Computed values

Task: estimate the harmonic transition-state theory on rev-vdW-DF2 result for the reaction Ru(dmbd)(CO)3* + O* → Ru(dmbd)(CO)2* + CO2* on Ru(0001) (dmbd: 2,3-dimethylbutadiene) (remark: this method missed its lab check on barriers; only an estimate, as no saddle converged).
Answer: log10 kb (s⁻¹ per site, unit coverages) at 300 °C 5.9

Q: What does harmonic transition-state theory on optB88-vdW//rev-vdW-DF2 give for the reaction MoCpN(CO)* → MoCp(CO)* + N* on Mo(110) (remark: the same calculation in rev-vdW-DF2 missed its lab check on barriers; close to its periodic image, so may depend on the cell's size)?
A: The log10 kb (s⁻¹ per site, unit coverages) at 300 °C is 10.8.

Q: What does harmonic transition-state theory on r2SCAN+rVV10//rev-vdW-DF2 give for the dissociation of SiH3N(CH3)2* into SiH2N(CH3)2* and H* on Si-terminated hexagonal MoSi2(10-11) (remark: the same calculation in rev-vdW-DF2 missed its lab check on barriers; the surface itself rearranges)?
A: The log10 kb (s⁻¹ per site, unit coverages) at 300 °C is -4.7.

Q: What does harmonic transition-state theory on r2SCAN+rVV10//rev-vdW-DF2 give for the reaction RhCp(CO)2* → Rh(cyclo[CCHCHCHCH])(CO)2* + H* on Rh(111) (remark: the same calculation in rev-vdW-DF2 missed its lab check on barriers; a ligand is bound by another atom than usual; it probably has a faster way to split; the slab's lower magnetic state isn't used)?
A: The log10 kb (s⁻¹ per site, unit coverages) at 300 °C is 0.3.

Q: What does harmonic transition-state theory on r2SCAN+rVV10//rev-vdW-DF2 give for the reaction SiH4* + Cl* → SiH3* + HCl* on Si-terminated C54-TiSi2(111) (remark: the same calculation in rev-vdW-DF2 missed its lab check on barriers)?
A: The log10 kb (s⁻¹ per site, unit coverages) at 300 °C is 8.9.